Compound  Space group  System  Functional  Result
Ti5Ni7  P-3m1  -  r2SCAN+rVV10  density of states N(E) averaged over approximately E_F ± 0.4 eV 1.175 states/eV per atom
Mg15Sb  P-6m2, hexagonal  -  HISS  density of states N(E) averaged over approximately E_F ± 0.4 eV 0.326 states/eV per atom
Fe3Co4Si  I4/mmm, tetragonal  neutral Si vacancy (V(Si)), periodic cell with 32 atoms  r2SCAN  density of states N(E) averaged over approximately E_F ± 0.4 eV 0.276 states/eV per atom; spin polarization P close to the Fermi level 14.69 %; net spin magnetic moment per cell 59.96 Bohr magnetons; largest local spin magnetic moment μ_spin 3.073 Bohr magnetons
SrMgIn3  F222, orthorhombic  -  HSE06  density of states N(E) averaged over approximately E_F ± 0.4 eV 0.235 states/eV per atom; Voigt–Reuss–Hill shear modulus 28.43 GPa; polycrystalline Young's modulus (Hill) 69.03 GPa; Hill-averaged Poisson ratio 0.214; longitudinal sound velocity v_l (polycrystalline) 3.808 km s⁻¹; transverse wave speed c_T in a polycrystalline solid 2.297 km s⁻¹